First-principles data

With rVV10, we obtain for VF2Cl2 [P2/c] a lowest optical phonon at the zone centre (negative if imaginary) of 39.38 cm⁻¹.
With r²SCAN+rVV10, we obtain for MoO2I2 [Cc] (at the lattice parameters of MoO2Br2) a mean distance to the nearest neighbour of 2.097 Å and a mean distance from the I site to its first shell of neighbours of 2.625 Å.
Calculations on Mg3Zn4S5Se2 [R3m] with rev-vdW-DF2 yield a hole mass (harmonic mean over directions) of 0.603 m_e.
Calculations on CsBe4P3 [P4/mmm] (under uniaxial strain of -1% in the [100] direction) with GAM yield a calculated band gap of 0.59 eV.
With BEEF-vdW, we obtain for ordered CdSe0.75Te0.25 [R3m] a volume of 32.2 Å³/atom.
With GW (G0W0 from r²SCAN), we obtain for Ag2Pb2S3 [C2/m] a calculated band gap of 1.00 eV.
With DFT (r2SCAN), we obtain for La6GaFeO2 [Fm-3m] (remark: not the ground state; doubtful: the result may have an error that comes from the set-up or the analysis) a highest zone-centre vibration of the computed cell of 358.6 cm⁻¹.
With AM05, we obtain for ordered CuTe0.5S0.5 [Cmc2_1] a density of states within about 0.2 eV of the Fermi level of 0.219 states/eV per atom.
Calculations on K2Li4LaAcAs4 [C2/m] with DFT-PBEsol yield a calculated smallest direct gap of 0.990 eV.
Calculations on BaMg2P2 [I4/mmm] with hybrid DFT (HSE06) yield a calculated smallest direct gap of 1.975 eV.
Calculations on YZrSnC [P-6m2] with hybrid DFT (HSE06) yield a volume of 19.8 Å³/atom.
Calculations on Na2N2C2SO [Pm] with rVV10 yield a density of 1.804 g/cm³, a mean distance to the nearest neighbour of 1.547 Å, a lattice constant a of 3.782 Å, a lattice constant b of 6.723 Å, a lattice constant c of 5.468 Å and a β of the conventional cell of 104.7 °.